HfSnSe2Te2, 2D sheet, +4% uniaxial strain in its plane, at right angles to a shortest lattice vector
functional: PET-OMat-S (machine-learned potential)
elastic strain energy: 3.030 meV/atom
σ2D (uniaxial, tensile positive): 0.451 N/m

PdCu4Al4Sn (Cm), +1.5% biaxial strain in the (001) plane
functional: DFT (PBEsol)
elastic strain energy: 3.959 meV/atom
average in-plane stress (tensile positive): 3.021 GPa

1T-stannic selenide, -3% uniaxial strain along [1-100]
functional: PBE+D3(BJ)
elastic strain energy: 6.709 meV/atom
longitudinal stress in uniaxial tension (+) or compression (−): -2.802 GPa

ordered CdS0.75Te0.25 (#156), -2.4% biaxial strain in the (0001) plane
functional: DFT (r2SCAN)
elastic strain energy: 9.649 meV/atom
average in-plane stress (tensile positive): -2.211 GPa

ordered BiOCl0.75Br0.25 (#38), -1.5% biaxial strain in the (001) plane
functional: PBE+D3(BJ)
elastic strain energy: 4.282 meV/atom
average in-plane stress (tensile positive): -2.325 GPa

AgInCl4 (C2/m), +1.5% biaxial strain in the (100) plane, other dimensions held
functional: PET-OMAD-S+D3(BJ) (machine-learned potential)
elastic strain energy: 2.392 meV/atom
average in-plane stress (tensile positive): 1.032 GPa

MoRu11 (#155), +0.5% uniaxial strain along [1-100]
functional: PET-OMAD-S (machine-learned potential)
elastic strain energy: 0.474 meV/atom
longitudinal stress in uniaxial tension (+) or compression (−): 2.248 GPa

Cu7Al2Ga2 (P-6m2), +3% uniaxial strain along [1-100]
functional: PET-MAD-S 1.6 (machine-learned potential)
elastic strain energy: 5.763 meV/atom
longitudinal stress in uniaxial tension (+) or compression (−): 4.559 GPa

molybdenum(IV) selenide (MoSe2), 2D sheet, +1.2% uniaxial strain in its plane, at right angles to a shortest lattice vector
functional: GFN1-xTB (tight binding)
elastic strain energy: 1.060 meV/atom
σ2D (uniaxial, tensile positive): 0.851 N/m

ReBiO4 (Cmcm), -3% uniaxial strain along [001]
functional: PET-MAD-S 1.6 (machine-learned potential)
elastic strain energy: 7.036 meV/atom
longitudinal stress in uniaxial tension (+) or compression (−): -5.792 GPa

caesium lead triiodide (CsPbI3) (#140), +3.6% uniaxial strain along [100]
functional: SevenNet-l3i5 (machine-learned potential)
elastic strain energy: 1.665 meV/atom
longitudinal stress in uniaxial tension (+) or compression (−): 0.307 GPa

indium mononitride (InN), -2.4% biaxial strain in the (11-20) plane
functional: WC
elastic strain energy: 12.03 meV/atom
average in-plane stress (tensile positive): -4.935 GPa

TaW2Mo3 (Pm), -0.75% uniaxial strain along [100]
functional: EAM (force field)
elastic strain energy: 0.943 meV/atom
longitudinal stress in uniaxial tension (+) or compression (−): -2.525 GPa

ordered Sn0.5Ge0.5 (#156), -1% biaxial strain in the (0001) plane
functional: GFN1-xTB (tight binding)
elastic strain energy: 1.620 meV/atom
average in-plane stress (tensile positive): -0.750 GPa

C14 TiZn2 (#194), -3% biaxial strain in the (0001) plane
functional: BLYP
elastic strain energy: 20.30 meV/atom
average in-plane stress (tensile positive): -7.430 GPa

η-AuSn4 (#68), -1.5% biaxial strain in the (001) plane
functional: DFT (PBEsol)
remark: doubtful
elastic strain energy: 4.137 meV/atom